DFT results

PBE0-D3(BJ) run on gas-phase reaction SiMe3(CH2SiMe3) → SiMe3 + CH2SiMe3 finished: bond dissociation enthalpy at 298 K = 370.7 kJ mol⁻¹, reaction entropy at a temperature of 298 K and a pressure of 1 bar = 208 J/(mol K)
ωB97M(2)//PBE0-D3(BJ) run on gas-phase reaction ZrHCl3 → ZrHCl2 + Cl (remark: not checked against measurements) finished: bond dissociation enthalpy at 298 K = 494.0 kJ mol⁻¹
ωB97M-V//PBE0-D3(BJ) run on gas-phase reaction Sc(Me-amd)3 → Sc(Me-amd)2 + Me-amd, Me-amd: N,N'-dimethylacetamidinato (remark: not checked against measurements) finished: bond dissociation enthalpy at 298 K = 453.5 kJ mol⁻¹, Δ_rG (298 K, 1 bar) = 393 kJ mol⁻¹, Δ_rG (500 K, 1 bar) = 349 kJ mol⁻¹, Δ_rG (700 K, 1 bar) = 306 kJ mol⁻¹
ωB97M-V//PBE0-D3(BJ) run on gas-phase reaction Sn(nBu)Cl3 → SnCl3 + nBu finished: bond dissociation enthalpy at 298 K = 279.0 kJ mol⁻¹, Δ_rG (298 K, 1 bar) = 222 kJ mol⁻¹, Δ_rG (500 K, 1 bar) = 180 kJ mol⁻¹, Δ_rG (700 K, 1 bar) = 139 kJ mol⁻¹
r2SCAN-D4//PBE0-D3(BJ) run on the gas-phase reaction Ge(NMe2)(OH)3 → Ge(OH)3 + NMe2 (remark: not checked against measurements) finished: bond dissociation enthalpy at 298 K = 282.9 kJ mol⁻¹
ωB97M-V//PBE0-D3(BJ) run on the gas-phase reaction HfH → Hf + H (remark: not checked against measurements; spin-orbit coupling is treated only roughly) finished: bond dissociation enthalpy at 298 K = 243.5 kJ mol⁻¹, Δ_rG (298 K, 1 bar) = 219 kJ mol⁻¹, Δ_rG (500 K, 1 bar) = 201 kJ mol⁻¹, Δ_rG (700 K, 1 bar) = 183 kJ mol⁻¹
r2SCAN-D4//PBE0-D3(BJ) run on the gas-phase reaction TiCl4(PH3) → TiCl4 + PH3 (remark: not checked against measurements) finished: bond dissociation enthalpy at 298 K = 16.8 kJ mol⁻¹
CCSD(T)//PBE0-D3(BJ) run on gas-phase reaction Hf(NH2)(NMe2)3 → Hf(NH2)(NMe2)2 + NMe2 (remark: not checked against measurements) finished: bond dissociation enthalpy at 298 K = 392.7 kJ mol⁻¹